PET-OMat-S+D3(BJ) (machine-learned potential) gives trigonal In<sub>2</sub>Ga<sub>2</sub>SSe<sub>3</sub> in P3m1 a shear modulus (VRH average) of 15.99 GPa, a VRH Young's modulus of 40.66 GPa, an elastic stiffness constant C<sub>11</sub> of 77.36 GPa, an elastic stiffness constant C<sub>12</sub> of 23.01 GPa, an elastic stiffness constant C<sub>13</sub> of 11.10 GPa and an elastic stiffness constant C<sub>33</sub> of 39.92 GPa. GGA-PBEsol predicts that hexagonal Ta<sub>5</sub>Si<sub>3</sub> has a near-Fermi-level density of states (DOS, window half-width ≈ 0.4 eV) of 0.632 states/eV per atom. GGA-PBEsol predicts that zincblende MgTe has an a-axis lattice constant of 6.436 Å, a calculated density of 3.785 g/cm3, an average nearest-neighbor distance ⟨d<sub>NN</sub>⟩ of 2.787 Å and an average nearest-neighbor distance around Mg (CN = 4) of 2.787 Å. As measured, it has a = 6.42 Å (zincblende). As measured, MgTe (wurtzite, P63mc) has a density of 3.85 g/cm³. GGA-PBE gives trigonal HfSiC<sub>2</sub>(11-20) in P3m1 (8.3 Å slab) an average nearest-neighbor distance ⟨d<sub>NN</sub>⟩ of 1.955 Å, a film thickness (nucleus to nucleus) of 7.164 Å and a shortest interatomic contact of 1.783 Å.